Relaxed structures from a DFT study of interstitial H near the interface of SiO2 on relaxed Si0.25Ge0.75(001)

They can include metastable forms and reference structures, such as a clean host or a free molecule. Learned potentials proposed many of the starting structures, and made any amorphous part.

A periodic cell (Ge70H5O72Si66, charge -1), relaxed in r2SCAN:
213
Lattice="11.2212 0 0 0 11.2212 0 0.0683 0.5976 30.4881" pbc="T T T"
O 11.155 0.35 0.331
O 5.458 9.342 0.421
O 3.618 11.175 0.415
Ge 6.712 1.204 0.493
Si 4.774 4.838 0.748
Si 6.676 6.39 0.698
Si 0.997 1.503 0.824
Si 9.734 4.593 0.822
Si 10.103 10.394 0.804
Ge 2.477 8.181 1.101
Si 5.885 8.39 1.699
Si 2.788 0.368 1.811
Ge 5.698 2.957 1.915
Ge 2.936 5.871 1.876
Ge 0.135 8.658 1.873
Ge 8.37 0.212 2.019
Ge 11.091 3.097 2.092
Ge 8.362 5.797 2.272
Ge 4.195 1.62 3.311
Ge 1.506 4.447 3.33
Ge 4.366 7.248 3.312
Ge 7.071 9.837 3.304
Ge 1.571 10.05 3.292
Ge 9.897 7.329 3.388
Ge 9.736 1.644 3.499
Ge 7.072 4.223 3.556
Ge 5.605 0.099 4.674
Ge 0.045 0.179 4.742
Si 2.94 8.641 4.699
Si 2.857 3.026 4.751
Ge 5.649 5.748 4.811
Ge 0.048 5.817 4.755
Si 8.503 8.637 4.816
Si 8.465 2.968 4.972
Ge 1.45 1.626 6.129
Ge 1.5 7.253 6.1
Si 4.239 9.983 6.136
Ge 7.016 1.509 6.168
Si 4.222 4.371 6.166
Si 9.887 4.41 6.192
Ge 7.113 7.182 6.156
Si 9.865 10.021 6.163
Ge 2.859 0.172 7.529
Ge 2.844 5.788 7.537
Ge 0.044 8.619 7.538
Ge 5.649 8.607 7.523
Ge 0.052 3.012 7.565
Ge 5.607 2.962 7.551
Ge 8.497 5.785 7.588
Ge 8.466 11.362 7.574
Ge 4.218 1.582 9.005
Ge 9.854 1.593 8.976
Ge 7.069 4.345 8.972
Ge 1.461 4.385 8.996
Ge 4.237 7.21 8.96
Ge 9.863 7.218 9.004
Ge 1.468 9.987 8.987
Ge 7.057 9.967 8.991
Si 2.856 3.006 10.388
Si 8.481 2.977 10.373
Ge 5.619 5.76 10.361
Ge 11.236 5.755 10.403
Si 2.865 8.593 10.38
Si 8.445 8.602 10.382
Ge 0.031 11.385 10.399
Ge 5.64 11.379 10.403
Si 9.815 9.973 11.733
Ge 1.468 1.62 11.783
Ge 7.091 1.606 11.779
Si 9.831 4.335 11.766
Si 4.222 4.377 11.759
Ge 1.464 7.168 11.758
Ge 7.037 7.188 11.753
Si 4.24 9.966 11.753
Ge 8.425 5.725 13.128
Ge 11.184 8.55 13.083
Ge 2.902 11.39 13.142
Ge 11.245 3.011 13.209
Ge 5.661 3.059 13.151
Ge 2.833 5.72 13.202
Ge 5.589 8.57 13.177
Ge 8.488 11.372 13.177
Ge 1.39 9.964 14.417
Ge 9.834 7.084 14.539
Ge 4.336 1.612 14.565
Ge 9.843 1.606 14.632
Ge 4.145 7.189 14.633
Ge 7.084 9.92 14.563
Ge 1.448 4.343 14.721
Ge 7.001 4.466 14.673
Si 8.496 8.514 15.913
Si 2.662 8.595 15.913
Si 2.88 2.871 16.04
Si 8.424 3.025 15.982
Ge 0.077 11.347 15.956
Ge 5.749 11.365 15.978
Ge 11.238 5.815 16.132
Ge 5.565 5.918 16.14
Ge 3.768 10.372 17.025
Si 2.037 0.859 17.124
Si 10.3 9.491 17.079
Si 7.203 1.546 17.316
Si 0.833 7.832 17.251
Si 4.261 4.296 17.378
Si 7.054 7.384 17.431
Ge 9.894 4.212 17.494
H 10.912 3.168 17.981
O 8.415 0.879 18.245
O 7.734 6.28 18.408
Si 5.549 2.667 18.534
O 3.299 5.083 18.503
O 6.478 8.543 18.466
H 3.973 10.021 18.495
O 9.842 9.878 18.62
O 1.862 0.806 18.787
O 1.017 7.722 18.908
O 4.369 1.618 19.006
Si 8.88 5.509 19.243
Si 8.991 11.052 19.333
Si 2.921 1.595 19.725
O 0.891 5.238 19.66
O 2.265 3.052 19.848
Si 2.378 4.634 19.76
O 9.941 6.62 19.788
O 6.253 3.19 19.899
Si 0.323 6.723 19.979
Si 6.637 9.163 19.956
O 7.683 10.39 20.031
O 9.992 0.561 20.395
O 8.155 4.848 20.549
O 5.193 9.694 20.499
Si 6.702 4.276 20.988
O 5.571 5.433 21.027
O 7.141 8.026 21.017
O 3.155 1.006 21.196
O 2.977 5.128 21.167
O 3.962 7.515 21.293
O 0.667 7.177 21.488
Si 4.219 5.976 21.713
Si 4.407 9.001 21.747
Si 10.533 11.404 21.882
O 10.049 9.881 22.111
O 3.109 9.834 22.204
O 0.913 11.436 22.183
O 6.792 3.501 22.389
Si 2.525 11.345 22.381
Si 6.923 8.007 22.627
O 9.787 1.155 22.92
O 5.527 8.808 22.931
Si 0.51 6.912 23.073
O 6.856 6.487 23.159
O 4.216 5.808 23.322
O 11.05 5.481 23.373
O 8.139 8.679 23.409
Si 9.666 9.143 23.49
O 10.746 7.99 23.742
O 3.048 0.652 23.817
O 1.94 7.012 23.802
Si 6.515 3.048 23.909
O 9.633 3.47 23.976
O 5.108 2.282 24.065
Si 9.233 1.941 24.209
O 7.62 1.937 24.319
Si 10.056 4.912 24.513
Si 3.201 6.286 24.495
Si 7.164 5.925 24.656
O 9.709 10.134 24.729
O 6.578 4.413 24.806
O 8.774 5.865 24.772
Si 4.032 1.388 24.881
O 2.746 4.988 25.325
O 3.933 7.348 25.459
O 9.833 1.32 25.582
O 3.131 2.417 25.73
O 6.529 6.983 25.717
O 10.806 4.725 25.914
Si 10.239 11.012 25.943
O 4.748 11.577 25.92
O 0.629 10.874 26.075
Si 3.14 3.871 26.418
Si 5.19 7.577 26.458
O 5.215 9.153 26.855
O 4.565 4.2 27.098
Si 4.506 10.585 27.202
O 2.898 10.428 27.341
O 9.567 10.444 27.302
Si 10.552 4.889 27.493
Si 1.421 11.032 27.49
O 2.07 3.867 27.599
O 9.049 5.415 27.814
O 5.018 6.701 27.803
O 1.349 1.368 27.868
O 0.339 6.045 27.981
O 10.857 3.46 28.221
Si 5.154 5.148 28.269
Si 1.138 2.857 28.428
O 6.687 4.663 28.453
Si 10.248 9.793 28.63
O 0.607 10.191 28.603
O 5.047 11.188 28.62
O 10.192 8.183 28.706
Si 8.003 5.375 29.053
Si 0.08 7.081 29.198
H 1.351 7.701 29.491
H 7.492 2.345 29.749
O 4.401 5.004 29.685
O 7.512 6.808 29.683
O 9.496 10.428 29.901
O 1.585 2.881 29.967
H 2.74 8.831 30.038
O 8.74 4.517 30.229
Si 5.138 11.377 30.262
O 10.739 6.236 30.464

A periodic cell (Ge70H5O72Si66, net moment 1 μB), relaxed in r2SCAN:
213
Lattice="11.2212 0 0 0 11.2212 0 0.0683 0.5976 30.4881" pbc="T T T"
O 11.137 0.337 0.302
O 3.566 11.127 0.415
Ge 6.669 1.174 0.502
Ge 1.672 7.463 0.501
O 5.365 9.302 0.455
Si 4.852 4.855 0.741
Si 6.68 6.424 0.682
Si 0.985 1.476 0.811
Si 9.673 4.496 0.836
Si 10.088 10.398 0.829
Si 5.884 8.371 1.712
Si 2.77 0.37 1.811
Ge 2.925 5.817 1.825
Ge 5.681 2.952 1.912
Ge 8.348 0.201 2.016
Ge 0.087 8.678 1.954
Ge 11.069 3.048 2.079
Ge 8.318 5.75 2.249
Ge 4.178 1.619 3.305
Ge 1.468 4.431 3.304
Ge 4.295 7.273 3.254
Ge 7.048 9.831 3.302
Ge 1.581 10.04 3.312
Ge 9.856 7.272 3.385
Ge 9.71 1.621 3.497
Ge 7.024 4.213 3.554
Ge 5.588 0.101 4.664
Ge 0.03 0.154 4.718
Si 2.827 3.019 4.727
Ge 0.034 5.797 4.748
Ge 5.569 5.762 4.742
Si 2.904 8.634 4.726
Si 8.472 8.614 4.796
Si 8.442 2.964 4.962
Ge 1.436 1.606 6.108
Si 4.18 4.378 6.135
Ge 1.468 7.24 6.102
Ge 7.056 7.173 6.118
Si 4.227 9.985 6.131
Si 9.854 9.985 6.136
Ge 7 1.504 6.16
Si 9.868 4.394 6.181
Ge 2.847 0.164 7.52
Ge 0.031 2.993 7.545
Ge 5.588 2.973 7.523
Ge 2.822 5.782 7.532
Ge 0.022 8.604 7.537
Ge 5.632 8.604 7.51
Ge 8.461 11.352 7.549
Ge 8.459 5.774 7.551
Ge 4.222 7.206 8.949
Ge 4.202 1.59 8.984
Ge 9.839 1.582 8.966
Ge 7.049 4.342 8.958
Ge 1.44 4.37 8.979
Ge 9.825 7.206 8.984
Ge 1.451 9.981 8.974
Ge 7.049 9.961 8.972
Si 2.843 3.004 10.376
Si 8.464 2.974 10.357
Ge 11.211 5.747 10.377
Ge 5.606 5.759 10.351
Si 2.853 8.592 10.367
Si 8.426 8.595 10.371
Ge 5.633 11.386 10.377
Ge 11.242 11.381 10.389
Si 4.21 4.374 11.746
Ge 1.448 7.161 11.734
Ge 7.022 7.187 11.747
Si 4.234 9.969 11.733
Si 9.803 9.966 11.717
Ge 1.459 1.617 11.772
Ge 7.078 1.604 11.767
Si 9.814 4.334 11.753
Ge 5.651 3.058 13.141
Ge 8.415 5.728 13.123
Ge 11.177 8.547 13.066
Ge 2.901 11.391 13.129
Ge 11.234 3.012 13.191
Ge 2.821 5.72 13.182
Ge 5.582 8.577 13.168
Ge 8.478 11.367 13.162
Ge 1.387 9.96 14.398
Ge 9.829 7.093 14.533
Ge 4.334 1.611 14.56
Ge 9.837 1.602 14.61
Ge 4.134 7.192 14.615
Ge 7.082 9.921 14.563
Ge 1.442 4.344 14.702
Ge 6.991 4.465 14.666
Si 8.504 8.525 15.921
Si 2.658 8.597 15.9
Ge 0.077 11.347 15.933
Si 2.871 2.873 16.027
Si 8.421 3.018 15.964
Ge 5.752 11.369 15.981
Ge 11.239 5.821 16.112
Ge 5.553 5.926 16.128
Ge 3.767 10.369 17.017
Si 2.032 0.857 17.109
Si 10.311 9.509 17.091
Si 0.832 7.834 17.24
Si 7.211 1.553 17.323
Si 4.252 4.297 17.365
Si 7.058 7.381 17.421
Ge 9.905 4.203 17.457
H 10.925 3.166 17.953
O 8.414 0.905 18.279
O 7.726 6.258 18.387
Si 5.539 2.672 18.516
O 3.298 5.06 18.519
O 6.51 8.539 18.476
H 3.969 10.015 18.49
O 9.903 9.941 18.638
O 1.853 0.803 18.775
O 1.028 7.702 18.896
O 4.36 1.614 18.968
Si 8.887 5.487 19.202
Si 9.021 11.087 19.358
Si 2.925 1.577 19.709
O 0.905 5.226 19.707
Si 2.388 4.609 19.78
O 9.942 6.605 19.755
O 2.263 3.027 19.882
O 6.19 3.199 19.91
Si 0.319 6.715 19.961
Si 6.693 9.149 19.963
O 7.736 10.376 20.053
O 9.989 0.631 20.44
O 8.172 4.811 20.508
O 5.255 9.676 20.531
Si 6.718 4.271 20.969
O 7.204 7.994 21.011
O 5.622 5.463 21.061
O 3.195 0.961 21.167
O 3.017 5.086 21.186
O 3.949 7.502 21.244
O 0.621 7.203 21.476
Si 4.239 5.978 21.696
Si 4.442 8.959 21.74
Si 10.572 11.481 21.911
O 3.164 9.807 22.228
O 10.004 9.991 22.158
O 0.957 11.408 22.168
O 6.844 3.494 22.374
Si 2.568 11.317 22.363
Si 6.981 7.947 22.613
O 5.551 8.678 22.927
O 9.959 1.289 22.999
Si 0.462 6.961 23.055
O 7.027 6.424 23.173
O 4.26 5.869 23.317
O 10.857 5.596 23.365
O 8.161 8.656 23.416
Si 9.657 9.202 23.507
O 3.081 0.639 23.803
O 1.894 6.925 23.778
O 10.799 8.105 23.759
Si 6.563 3.019 23.879
O 5.172 2.228 24.041
O 7.706 1.955 24.301
Si 9.319 1.968 24.311
O 9.746 3.512 24.308
Si 3.199 6.292 24.467
Si 10.091 5.018 24.647
Si 7.14 5.894 24.693
O 6.586 4.377 24.797
O 9.621 10.163 24.769
Si 4.076 1.363 24.857
O 8.737 5.838 25.118
O 2.818 4.977 25.311
O 3.863 7.396 25.439
O 9.836 1.297 25.693
O 3.186 2.408 25.705
O 6.452 6.959 25.705
O 4.778 11.569 25.922
O 11.023 5.106 25.967
Si 10.218 10.973 25.994
O 0.608 10.807 26.085
Si 3.221 3.857 26.391
Si 5.12 7.591 26.438
H 8.875 5.861 26.892
O 5.202 9.152 26.853
O 4.647 4.169 27.074
Si 4.51 10.589 27.205
O 2.9 10.445 27.329
O 9.574 10.366 27.348
Si 1.422 11.036 27.476
O 2.144 3.871 27.58
Si 10.902 5.06 27.56
O 1.324 1.392 27.785
O 9.234 5.589 27.782
O 4.934 6.704 27.777
O 10.962 3.584 28.197
O 6.823 4.831 28.212
Si 5.218 5.164 28.211
O 0.618 6.172 28.213
Si 1.208 2.857 28.41
O 0.636 10.243 28.644
O 5.034 11.166 28.635
Si 10.293 9.784 28.683
O 10.339 8.171 28.781
Si 8.03 5.46 29.058
Si 0.207 7.154 29.478
H 7.415 2.319 29.735
O 4.583 4.934 29.663
O 7.592 6.886 29.655
O 9.498 10.386 29.937
O 1.616 2.837 29.951
O 8.749 4.482 30.107
Si 5.101 11.344 30.283
H 2.724 9.076 30.405
O 10.641 6.153 30.47

A periodic cell (Ge70H5O72Si66, charge +1), relaxed in r2SCAN:
213
Lattice="11.2212 0 0 0 11.2212 0 0.0683 0.5976 30.4881" pbc="T T T"
O 10.599 5.489 0.061
O 11.169 0.336 0.335
O 5.383 9.295 0.448
O 3.58 11.122 0.446
Ge 6.687 1.179 0.511
Ge 1.685 7.41 0.492
Si 4.8 4.818 0.711
Si 6.687 6.379 0.72
Si 10.105 10.396 0.808
Si 0.995 1.491 0.862
Si 9.641 4.467 0.892
Si 5.89 8.37 1.713
Si 2.78 0.364 1.841
Ge 5.675 2.938 1.929
Ge 2.917 5.806 1.879
Ge 0.104 8.651 1.947
Ge 8.361 0.189 2.029
Ge 11.048 3.029 2.137
Ge 8.325 5.75 2.309
Ge 4.187 1.603 3.337
Ge 1.461 4.407 3.341
Ge 4.309 7.264 3.284
Ge 7.057 9.82 3.316
Ge 1.588 10.017 3.319
Ge 9.87 7.274 3.413
Ge 9.711 1.587 3.536
Ge 7.022 4.196 3.583
Si 2.921 8.616 4.747
Ge 5.601 11.306 4.691
Ge 0.045 0.129 4.753
Si 2.835 3.004 4.76
Ge 5.578 5.746 4.79
Ge 0.036 5.79 4.778
Si 8.484 8.611 4.819
Si 8.437 2.942 4.993
Ge 1.442 1.595 6.135
Ge 1.478 7.224 6.128
Ge 7.068 7.17 6.142
Ge 7 1.489 6.196
Si 4.181 4.365 6.173
Si 9.863 4.384 6.202
Si 4.236 9.973 6.154
Si 9.859 9.976 6.172
Ge 2.851 0.156 7.545
Ge 5.637 8.594 7.539
Ge 0.031 2.985 7.568
Ge 5.59 2.961 7.555
Ge 2.824 5.772 7.564
Ge 8.462 5.767 7.578
Ge 0.031 8.594 7.562
Ge 8.467 11.344 7.581
Ge 4.204 1.58 9.012
Ge 9.843 1.577 8.992
Ge 7.05 4.336 8.983
Ge 1.44 4.361 9.004
Ge 4.225 7.199 8.975
Ge 9.833 7.198 9.005
Ge 1.455 9.976 8.999
Ge 7.053 9.954 8.998
Si 2.843 2.996 10.398
Si 8.468 2.971 10.379
Ge 11.215 5.74 10.402
Ge 5.61 5.755 10.375
Si 2.857 8.588 10.39
Si 8.434 8.59 10.392
Ge 0.025 11.377 10.413
Ge 5.636 11.378 10.402
Si 9.805 9.964 11.738
Ge 1.462 1.613 11.797
Ge 7.08 1.602 11.786
Si 9.818 4.329 11.774
Si 4.209 4.37 11.765
Ge 1.449 7.159 11.755
Ge 7.027 7.186 11.766
Si 4.235 9.966 11.757
Ge 8.42 5.726 13.136
Ge 11.178 8.547 13.085
Ge 11.237 3.009 13.212
Ge 5.651 3.056 13.156
Ge 2.822 5.719 13.201
Ge 5.585 8.577 13.186
Ge 2.902 11.389 13.154
Ge 8.481 11.369 13.179
Ge 1.384 9.96 14.42
Ge 9.828 7.091 14.546
Ge 4.333 1.615 14.58
Ge 9.839 1.602 14.629
Ge 4.135 7.192 14.629
Ge 7.079 9.93 14.576
Ge 1.44 4.345 14.721
Ge 6.993 4.467 14.671
Si 8.501 8.53 15.922
Si 2.661 8.597 15.917
Si 2.869 2.877 16.046
Si 8.422 3.027 15.971
Ge 0.074 11.35 15.956
Ge 5.753 11.377 16.001
Ge 11.238 5.825 16.129
Ge 5.563 5.927 16.134
Ge 3.764 10.375 17.028
Si 2.031 0.861 17.128
Si 10.304 9.505 17.099
Si 7.22 1.566 17.334
Si 0.833 7.838 17.257
Si 4.263 4.304 17.367
Si 7.051 7.401 17.423
Ge 9.891 4.216 17.473
H 10.901 3.178 17.986
O 8.433 0.92 18.28
O 7.729 6.312 18.421
Si 5.544 2.68 18.525
O 3.332 5.088 18.529
O 6.472 8.566 18.46
H 3.955 10.019 18.5
O 9.865 9.915 18.646
O 1.861 0.808 18.797
O 1.018 7.707 18.92
O 4.378 1.598 18.956
Si 8.872 5.504 19.219
Si 9.002 11.08 19.352
Si 2.95 1.585 19.709
O 0.909 5.207 19.66
Si 2.405 4.622 19.768
O 9.945 6.589 19.809
O 2.306 3.042 19.872
O 6.14 3.227 19.94
Si 6.637 9.192 19.939
Si 0.327 6.686 19.959
O 7.691 10.41 20.044
O 9.979 0.584 20.455
O 8.138 4.834 20.522
O 5.197 9.713 20.509
Si 6.682 4.303 20.983
O 7.151 8.056 21.009
O 5.593 5.497 21.106
O 3.228 1.002 21.18
O 2.985 5.124 21.19
O 3.916 7.54 21.275
O 0.675 7.103 21.496
Si 4.199 6.014 21.719
Si 4.387 9.016 21.732
Si 10.593 11.433 21.904
O 10.204 9.867 22.125
O 3.108 9.855 22.23
O 0.965 11.524 22.189
O 6.825 3.543 22.399
Si 2.575 11.387 22.379
Si 6.923 8.076 22.604
O 5.498 8.784 22.93
O 9.845 1.135 23.007
Si 0.493 6.812 23.052
O 6.988 6.552 23.172
O 4.189 5.902 23.344
O 11.146 5.327 23.414
O 8.101 8.845 23.385
Si 9.677 9.129 23.434
O 10.46 7.711 23.629
O 3.105 0.698 23.814
Si 6.561 3.058 23.899
O 1.853 7.065 23.875
O 5.132 2.37 24.119
Si 9.236 1.839 24.313
O 7.631 1.915 24.292
O 9.701 3.385 24.328
H 9.323 6.784 24.402
Si 3.17 6.359 24.523
Si 10.26 4.811 24.645
O 8.906 5.934 24.747
Si 7.149 5.962 24.653
O 6.754 4.423 24.818
O 9.934 9.953 24.752
Si 4.049 1.446 24.899
O 2.732 5.06 25.363
O 3.938 7.418 25.467
O 9.718 1.128 25.674
O 3.123 2.482 25.716
O 6.555 7.012 25.715
O 10.97 4.98 26.045
Si 10.291 10.871 25.999
O 4.755 11.649 25.96
O 0.676 10.907 26.148
Si 3.186 3.926 26.423
Si 5.198 7.639 26.461
O 5.264 9.21 26.84
O 4.65 4.268 27.012
Si 4.537 10.63 27.226
O 9.627 10.215 27.313
O 2.937 10.432 27.385
Si 1.473 11.061 27.557
O 2.198 3.894 27.675
Si 10.737 5.029 27.658
O 5.042 6.753 27.797
O 1.428 1.4 27.924
O 9.22 5.538 27.917
Si 5.242 5.186 28.208
O 0.571 6.115 28.228
O 10.977 3.534 28.251
O 6.799 4.76 28.302
Si 1.241 2.891 28.488
Si 10.32 9.737 28.701
O 0.658 10.215 28.667
O 5.069 11.199 28.656
O 10.343 8.143 28.902
Si 8.066 5.415 29.061
Si 0.2 7.067 29.509
O 4.516 4.975 29.629
H 7.425 2.311 29.738
O 7.539 6.822 29.713
O 9.511 10.431 29.902
O 1.635 2.897 30.038
O 8.665 4.459 30.238
Si 5.113 11.351 30.306
H 2.749 9.019 30.415

A periodic cell (Ge70H5O72Si66, charge +1), relaxed in r2SCAN:
213
Lattice="11.2212 0 0 0 11.2212 0 0.0683 0.5976 30.4881" pbc="T T T"
O 10.568 5.58 0.024
O 11.149 0.329 0.332
O 5.383 9.308 0.44
O 3.578 11.132 0.432
Ge 6.679 1.191 0.501
Ge 1.68 7.455 0.482
Si 4.815 4.812 0.711
Si 6.686 6.397 0.696
Si 0.985 1.488 0.819
Si 9.648 4.503 0.834
Si 10.091 10.393 0.829
Si 5.89 8.383 1.703
Si 2.773 0.377 1.822
Ge 2.916 5.821 1.847
Ge 5.679 2.942 1.943
Ge 8.35 0.204 2.029
Ge 0.102 8.662 1.961
Ge 11.054 3.053 2.08
Ge 8.321 5.745 2.279
Ge 4.179 1.605 3.33
Ge 1.462 4.418 3.314
Ge 4.309 7.27 3.266
Ge 7.054 9.828 3.311
Ge 1.593 10.033 3.315
Ge 9.865 7.267 3.401
Ge 9.72 1.614 3.506
Ge 7.031 4.204 3.58
Ge 0.045 0.149 4.737
Si 2.83 3.013 4.744
Si 2.925 8.624 4.736
Ge 5.596 11.31 4.686
Ge 0.037 5.791 4.765
Ge 5.579 5.754 4.778
Si 8.482 8.613 4.808
Si 8.449 2.951 4.983
Ge 1.442 1.604 6.128
Ge 1.48 7.228 6.114
Ge 7.068 7.175 6.136
Ge 7.005 1.495 6.18
Si 4.181 4.37 6.159
Si 9.871 4.388 6.198
Si 4.237 9.975 6.15
Si 9.862 9.984 6.155
Ge 2.851 0.161 7.537
Ge 5.593 2.965 7.542
Ge 0.034 8.6 7.548
Ge 5.639 8.597 7.536
Ge 0.035 2.988 7.566
Ge 2.826 5.776 7.554
Ge 8.465 5.77 7.57
Ge 8.469 11.347 7.57
Ge 4.209 1.582 9.002
Ge 9.845 1.576 8.986
Ge 7.054 4.336 8.975
Ge 1.445 4.364 8.999
Ge 4.228 7.198 8.969
Ge 9.837 7.201 8.996
Ge 1.457 9.977 8.991
Ge 7.059 9.956 8.993
Si 2.849 2.997 10.392
Si 8.47 2.969 10.374
Ge 11.217 5.742 10.396
Ge 5.614 5.754 10.369
Si 2.86 8.588 10.384
Si 8.439 8.589 10.386
Ge 0.027 11.375 10.407
Ge 5.641 11.379 10.396
Ge 1.454 7.157 11.75
Si 9.81 9.96 11.735
Ge 1.466 1.611 11.789
Ge 7.085 1.599 11.785
Si 9.818 4.33 11.77
Si 4.217 4.367 11.762
Ge 7.033 7.182 11.762
Si 4.241 9.964 11.751
Ge 8.42 5.724 13.141
Ge 11.184 8.543 13.083
Ge 2.908 11.387 13.146
Ge 11.239 3.006 13.205
Ge 5.657 3.054 13.158
Ge 2.829 5.716 13.195
Ge 5.591 8.572 13.183
Ge 8.483 11.36 13.178
Ge 1.395 9.956 14.413
Ge 9.834 7.089 14.548
Ge 4.339 1.61 14.578
Ge 9.842 1.595 14.623
Ge 4.141 7.188 14.628
Ge 7.087 9.916 14.58
Ge 1.446 4.34 14.712
Ge 6.995 4.462 14.684
Si 8.51 8.521 15.938
Si 2.669 8.595 15.914
Ge 0.084 11.342 15.944
Si 2.871 2.872 16.042
Si 8.429 3.012 15.976
Ge 5.756 11.366 15.996
Ge 11.247 5.816 16.122
Ge 5.554 5.921 16.147
Ge 3.772 10.368 17.036
Si 2.036 0.856 17.122
Si 10.321 9.505 17.104
Si 7.216 1.55 17.337
Si 0.843 7.827 17.251
Si 4.25 4.294 17.383
Si 7.066 7.37 17.437
Ge 9.92 4.192 17.465
H 10.944 3.158 17.962
O 8.42 0.9 18.287
O 7.732 6.237 18.394
Si 5.539 2.669 18.525
O 6.528 8.524 18.501
H 3.978 10.012 18.508
O 3.31 5.044 18.559
O 9.916 9.94 18.651
O 1.852 0.805 18.786
O 1.038 7.689 18.906
O 4.36 1.611 18.979
Si 8.898 5.472 19.206
Si 9.033 11.088 19.366
Si 2.928 1.567 19.726
Si 2.404 4.596 19.824
O 0.924 5.225 19.761
O 9.95 6.592 19.756
O 2.267 3.015 19.926
O 6.172 3.212 19.921
Si 0.323 6.712 19.974
Si 6.719 9.14 19.984
O 7.751 10.374 20.067
O 10.001 0.642 20.443
O 8.185 4.796 20.516
O 5.282 9.657 20.563
Si 6.728 4.267 20.979
O 7.248 7.99 21.034
O 5.652 5.472 21.112
O 3.204 0.929 21.174
O 3.045 5.061 21.232
O 3.952 7.489 21.267
O 0.596 7.226 21.49
Si 4.255 5.973 21.732
Si 4.462 8.94 21.765
Si 10.582 11.492 21.913
O 9.97 10.02 22.171
O 0.964 11.376 22.173
O 3.189 9.789 22.264
O 6.858 3.476 22.379
Si 2.576 11.295 22.374
Si 7.017 7.936 22.63
O 5.576 8.634 22.948
O 9.999 1.326 23
Si 0.448 7.003 23.067
O 7.096 6.401 23.198
O 10.777 5.668 23.389
O 4.285 5.89 23.361
O 8.188 8.63 23.46
Si 9.662 9.237 23.529
O 3.07 0.63 23.816
O 1.88 6.891 23.774
O 10.837 8.173 23.789
Si 6.564 2.977 23.869
O 5.168 2.209 24.037
O 7.709 1.918 24.294
Si 9.321 1.969 24.307
O 9.673 3.546 24.299
Si 3.178 6.276 24.487
Si 10.128 5 24.673
Si 7.032 5.874 24.705
O 6.595 4.338 24.804
O 9.603 10.215 24.776
Si 4.071 1.35 24.864
O 8.696 5.848 25.237
O 2.79 4.945 25.297
O 3.799 7.381 25.49
O 9.857 1.337 25.699
O 3.19 2.393 25.721
O 6.378 6.937 25.712
O 4.786 11.56 25.923
O 11.005 5.105 25.998
Si 10.222 11.006 26.005
O 0.608 10.822 26.095
H 8.773 5.907 26.255
Si 3.215 3.847 26.395
Si 5.06 7.591 26.478
O 5.171 9.149 26.878
O 4.655 4.193 27.036
Si 4.504 10.603 27.218
O 9.574 10.389 27.354
O 2.896 10.479 27.354
Si 1.414 11.062 27.49
O 2.174 3.868 27.608
Si 10.786 5.099 27.61
O 1.292 1.414 27.798
O 9.217 5.628 27.794
O 4.916 6.706 27.82
O 10.952 3.606 28.208
O 6.819 4.836 28.211
Si 5.225 5.153 28.201
O 0.593 6.169 28.227
Si 1.192 2.886 28.416
O 5.044 11.186 28.641
Si 10.29 9.8 28.686
O 0.634 10.255 28.655
O 10.332 8.192 28.812
Si 8.07 5.481 28.999
Si 0.191 7.15 29.48
O 4.573 4.888 29.646
H 7.424 2.344 29.739
O 7.541 6.866 29.677
O 9.489 10.408 29.937
O 1.606 2.847 29.96
O 8.712 4.508 30.127
Si 5.107 11.357 30.286
H 2.743 9.072 30.417
